Computed values

Within MS2, Ba3BrCl5 in Amm2 (remark: doubtful: it includes the strain energy of another functional's geometry) is found to have a formation energy per atom of -2.7 eV per atom.

GaIn3Sb3As in Pmm2 was studied in PET-MAD-S 1.6 (machine-learned potential), where its formation energy per atom equals -0.2 eV per atom.

Within mBEEF, Gd2Ni2GeSi in P-6m2 (remark: doubtful: it includes the strain energy of another functional's geometry) is found to have a formation energy per atom of -0.7 eV per atom.

Ag2CdSiSeTe3 in Cm was studied in HSE06, where its formation energy per atom equals -0.3 eV per atom.

GaAlIn2Sb4 in Cm was studied in AM05, where its formation energy per atom equals -0.1 eV per atom.

Within PET-MAD-S 1.6 (machine-learned potential), AgCd2InSe4 in I-42m is found to have a formation energy per atom of -0.6 eV per atom.

AgNa2LaI6 in R3 was studied in r2SCAN, where its formation energy per atom equals -1.5 eV per atom.

Within HSE06, RbInS2 in R-3m (remark: doubtful: it includes the strain energy of another functional's geometry) is found to have a formation energy per atom of -1.0 eV per atom.

HfNb2C3 in P-3m1 was studied in HSE06, where its formation energy per atom equals -0.6 eV per atom.

Within r2SCAN, MgHg2Te3 in P3m1 is found to have a formation energy per atom of -0.5 eV per atom.

Mg2ZnBe3As3H3 in R3 was studied in HSE06, where its formation energy per atom equals -0.2 eV per atom.

Within PBEsol, RbLuO2 in P6_3/mmc is found to have a formation energy per atom of -2.8 eV per atom.

Within optB88-vdW, ordered PtSe0.75S1.25 in P3m1 is found to have a formation energy per atom of -0.5 eV per atom.

Within HSE06, YbMg2Sb2 in P-3m1 is found to have a formation energy per atom of -0.8 eV per atom.

Within OFR2, LaAuZnGa2 in I-4m2 is found to have a formation energy per atom of -0.7 eV per atom.

Nb2CSb MAX phase was studied in HSE06, where its formation energy per atom equals -0.5 eV per atom.

Within PET-OMAD-S (machine-learned potential), NaLi2N9 in C2/m is found to have a formation energy per atom of -0.2 eV per atom.

Within r²SCAN+SOC, Ga6AlAsSb6 in Imm2 (remark: doubtful: it includes the strain energy of another functional's geometry) is found to have a formation energy per atom of -0.3 eV per atom.

Rb2NaNbO4 in I-42m was studied in r2SCAN, where its formation energy per atom equals -2.3 eV per atom.

Within LDA, CaAuCd3 in I4mm (remark: doubtful: it includes the strain energy of another functional's geometry) is found to have a formation energy per atom of -0.4 eV per atom.

Within PET-MAD-S 1.6 (machine-learned potential), Nb2TaMo in C2/m is found to have a formation energy per atom of 0.0 eV per atom.

Within MS0, CsKNa2Te2 in P4mm is found to have a formation energy per atom of -1.1 eV per atom.

Within rev-vdW-DF2, IrAsTe in P2_13 is found to have a formation energy per atom of -0.3 eV per atom.

BaPd2Al in Pmmn was studied in PBEsol, where its formation energy per atom equals -0.7 eV per atom.

Within LDA, Hf3NbN4 in P-6m2 is found to have a formation energy per atom of -2.0 eV per atom.

Sc3NiCu2 in P4/mmm was studied in HSE06 (remark: doubtful: it includes the strain energy of another functional's geometry), where its formation energy per atom equals -0.3 eV per atom.

Within PBEsol, Fe4ZrSi3 in P4/mmm is found to have a formation energy per atom of -0.6 eV per atom.

Within r²SCAN+D4, ZnGa2Se3S in Cm is found to have a formation energy per atom of -0.8 eV per atom.

Within HSE06, Ag4Pd4Ge in I4/mmm is found to have a formation energy per atom of -0.2 eV per atom.

ordered MgTe0.75S0.25 in Cm was studied in r2SCAN, where its formation energy per atom equals -1.2 eV per atom.

Within MACE-MPA-0 (machine-learned potential), ZrGeO4 in Cmmm is found to have a formation energy per atom of -2.6 eV per atom.

Within PBEsol, TaWMoRu in F-43m is found to have a formation energy per atom of -0.1 eV per atom.